Calculated properties

crystal & symmetry & system & theory & remark & result \\
\hline
CaNiSiN & P4/nmm & - & r2SCAN & - & total magnetic moment per atom 0.00 μB per atom \\
ZrAl$_4$C$_4$ & P$\bar{3}$m1 & dilute S dopant & r2SCAN & - & C-site substitutional solution enthalpy of S -2.03 eV; solution energy of S on the C site at saturation 0.07 eV; misfit volume of substitutional sulfur on the carbon sublattice 9.4 Å³ \\
CdAu$_2$GeSe$_2$S$_2$ (201) surface & C2 & - & band alignment in G0W0 (on r2SCAN's bands) & from the mean of two faces 0.4 eV apart & G₀W₀ ionisation potential (IP) 7.15 eV; electron affinity χ of the lowest-energy surface from G_0W_0 4.36 eV \\
Ba2PdO3 & Immm & (001) surface & r2SCAN+rVV10 & - & electron affinity (semilocal DFT) 2.11 eV; E$_{vac}$ − E$_{VBM}$ (semilocal DFT) 2.39 eV \\
GaAlN$_2$ & P3m1 & - & HSE06+D3 & - & ΔH$_f$ -1.12 eV/atom \\
Ga$_4$Al$_2$O$_9$ & C2/m & V$_{\mathrm{O}}$[0] center, O-rich & HSE06 & - & defect formation energy 4.15 eV \\
SrMg$_8$Zn$_{15}$S$_{24}$ (10$\bar{1}$) surface & P1 & - & r2SCAN & - & surface formation energy 0.50 J m⁻² \\
K$_3$IrO$_4$ & P2/c & - & r2SCAN & - & ΔH$_f$ -1.31 eV/atom \\